Sr2LaCu2GaO7 (310) surface (space group Ima2), terminated by Ga over O, from the bulk band edges by DFT-r2SCAN → ionization potential 4.2 eV
LiEu2(CN2)Br3 (100) surface (space group Fd-3m), terminated by a half-occupied layer of Br over Br, from the bulk band edges by DFT-r2SCAN → ionization potential 3.4 eV
AgFeV2O7 (100) surface (space group P-1), terminated by O over O and AgFe, from the bulk band edges by r²SCAN+U → ionization potential 6.9 eV
BaGa2SiS6 (010) surface (space group P1), terminated by S over Ba, from the bulk band edges by DFT-r2SCAN → ionization potential 5.8 eV
ternary skutterudite Rh2Ge3Se3 (space group R-3), (01-12) surface, ending in Se over 2 Ge, from the bulk band edges by DFT-r2SCAN → ionization potential 4.8 eV
Bi4Si3O12 (110) surface (space group I-43d), terminated by a half-occupied layer of O over a half-occupied layer of Bi, a half-occupied layer of O, Si, 2 O, Bi, O, O, Si, O, O, Bi, 2 O, Si and 2 O, from the bulk band edges by DFT-r2SCAN → ionization potential 6.7 eV
SeS2 (100) surface (space group P1), terminated by S over S and S, from the bulk band edges by DFT-HSE06 → ionization potential 6.2 eV
Sr6Rh5O15 (10-11) surface (space group R32), terminated by O over SrRh, from the bulk band edges by DFT-r2SCAN → ionization potential 3.7 eV
BeSiAsP (011) surface (space group I2_12_12_1), terminated by a half-occupied layer of As over Be, from the bulk band edges by DFT-HSE06 → ionization potential 5.2 eV
Li5NBr2 (100) surface (space group Immm), terminated by Li5NBr2 over Li5NBr2, from the bulk band edges by DFT-r2SCAN → ionization potential 4.3 eV
inverse spinel CuGa2O4 (space group Imma), (100) surface, ending in half a plane of CuO2 over Ga2O2, from the bulk band edges by DFT-r2SCAN → ionization potential 6.2 eV
Sr2Cu(PO4)2 (20-1) surface (space group C2/m), terminated by Sr over O, from the bulk band edges by DFT-HSE06 → ionization potential 6.1 eV
AgTaO(SeO3)2 (110) surface (space group Cmcm), terminated by O over a half-occupied layer of Ag, Se and 3 O, from the bulk band edges by r²SCAN+rVV10 → ionization potential 6.1 eV
Ag2ZnSnS4 (001) surface (space group I-4), terminated by a half-occupied layer of AgZn over 2 S, from the bulk band edges by DFT-HSE06 → ionization potential 5.3 eV
samsonite (Ag4MnSb2S6), (001) face, terminated by S over Sb, from the bulk band edges by DFT-r2SCAN → ionization potential 5.7 eV
C4H7N8NaO3 (10-1) surface (space group P-1), terminated by 2 N over Na, from the bulk band edges by DFT-HSE06 → ionization potential 7.1 eV
TlBiTe2 (0001) surface (space group R-3m), terminated by a half-occupied layer of Tl over Te, from the bulk band edges by DFT-HSE06 → ionization potential 4.0 eV
Rb2B12H12 (space group Fm-3), (111) surface, ending in 3 H over Rb, from the bulk band edges by DFT-HSE06 → ionization potential 7.5 eV
MgCl2·H2O (100) surface (space group Pnma), terminated by Cl over H, from the bulk band edges by DFT-HSE06 → ionization potential 8.5 eV
Ca4BiSbO (101) surface (space group I4mm), terminated by CaO over Ca, from the bulk band edges by DFT-HSE06 → ionization potential 2.5 eV
Ba2BiO4 (001) surface (space group P1), terminated by O over O, 2 Ba and 2 O, from the bulk band edges by DFT-r2SCAN → ionization potential 2.4 eV
GeVO4 (100) surface (space group I4_1md), terminated by O over GeVO2, from the bulk band edges by DFT-HSE06 → ionization potential 7.8 eV
Ti2Mn2CoIrSi2 (100) surface (space group P-4m2), terminated by TiMnCoSi over TiMnIrSi, from the bulk band edges by DFT-r2SCAN → ionization potential 4.2 eV
KGaBr4 (11-20) surface (space group R3c), terminated by a half-occupied layer of Br over a half-occupied layer of Br and K, from the bulk band edges by r²SCAN+rVV10 → ionization potential 7.4 eV
BiNbO4 (space group Cmc21), (010) surface, ending in O over Bi, from the bulk band edges by DFT-r2SCAN → ionization potential 6.8 eV
pyrite-type RuS2 (110) surface, terminated by S over Ru2S2, from the bulk band edges by DFT-r2SCAN → ionization potential 5.7 eV
CuTiF6 (100) surface (space group P-1), terminated by a half-occupied layer of Cu over F, from the bulk band edges by DFT-HSE06 → ionization potential 10.1 eV
HfVF6 (space group Fm-3m), (100) surface, ending in half a plane of F over HfVF4, 2 F and HfVF4, from the bulk band edges by r²SCAN+U → ionization potential 5.3 eV
Zn3Mn3O8 (20-1) surface (space group C2/m), terminated by a half-occupied layer of Zn over Zn and O, from the bulk band edges by DFT-HSE06 → ionization potential 4.5 eV
LiNbO2 (01-111) surface (space group R3m), terminated by O over Li, from the bulk band edges by DFT-r2SCAN → ionization potential 3.3 eV
ThTi2O6 (space group C2/c), (110) surface, ending in O over O and Ti, from the bulk band edges by DFT-r2SCAN → ionization potential 7.9 eV
AgSnO(PO4) (space group C2/c), (100) face, terminated by O over O and AgSnOP, from the bulk band edges by DFT-HSE06 → ionization potential 7.2 eV